binary-encounter-Bethe (BEB) theory on G0W0 levels//ωB97X-D3(BJ) run on gaseous IrCl(CO), name: carbonylchloroiridium (remark: not checked against measurements) finished: electron-impact total ionization cross section (TICS) at 10 eV = 0.0268 Å², electron-impact total ionization cross section (TICS) at 12 eV = 0.661 Å², electron-impact total ionization cross section (TICS) at 15 eV = 2.47 Å², electron-impact total ionization cross section (TICS) at 20 eV = 5.25 Å², electron-impact total ionization cross section (TICS) at 30 eV = 9.13 Å², electron-impact total ionization cross section (TICS) at 50 eV = 12.2 Å²
binary-encounter-Bethe (BEB) theory on G0W0 levels//ωB97X-D3(BJ) run on gaseous SnMe3(acac), name: (acetylacetonato)trimethyltin (remark: not checked against measurements) finished: electron-impact total ionization cross section (TICS) at 10 eV = 0.347 Å², electron-impact total ionization cross section (TICS) at 12 eV = 1.46 Å², electron-impact total ionization cross section (TICS) at 15 eV = 4.24 Å², electron-impact total ionization cross section (TICS) at 20 eV = 11.0 Å², electron-impact total ionization cross section (TICS) at 30 eV = 20.7 Å², electron-impact total ionization cross section (TICS) at 50 eV = 28.4 Å²
binary-encounter-Bethe (BEB) theory on G0W0 levels//ωB97X-D3(BJ) run on gaseous phenol (remark: not checked against measurements) finished: electron-impact total ionization cross section (TICS) at 10 eV = 0.334 Å², electron-impact total ionization cross section (TICS) at 12 eV = 0.996 Å², electron-impact total ionization cross section (TICS) at 15 eV = 2.51 Å², electron-impact total ionization cross section (TICS) at 20 eV = 5.71 Å², electron-impact total ionization cross section (TICS) at 30 eV = 10.6 Å², electron-impact total ionization cross section (TICS) at 50 eV = 14.8 Å²
binary-encounter-Bethe (BEB) theory on Hartree-Fock orbitals with an ωB97M-V threshold run on gaseous Hf(CF3)(NMe2)3, name: tris(dimethylamido)(trifluoromethyl)hafnium (remark: not checked against measurements) finished: electron-impact total ionization cross section (TICS) at 10 eV = 0.608 Å², electron-impact total ionization cross section (TICS) at 12 eV = 1.58 Å², electron-impact total ionization cross section (TICS) at 15 eV = 3.55 Å², electron-impact total ionization cross section (TICS) at 20 eV = 9.02 Å², electron-impact total ionization cross section (TICS) at 30 eV = 18.7 Å², electron-impact total ionization cross section (TICS) at 50 eV = 27.6 Å²